| crystal | case | method | remark | transition level below conduction band (+1/-1) [eV] |
|---|---|---|---|---|
| nitrogen incorporated in place of oxygen in a low-density amorphous InGaZnO4 network (mass density 4.75 g/cm³) | O site originally coordinated by Ga (1.84 Å) and two In (2.04 and 2.11 Å) | DFT-HSE06 | a learned potential made the glass; not checked against measurements, and a related check on crystals missed; the RPA puts such levels lower in energy; one site in one model | 0.59 |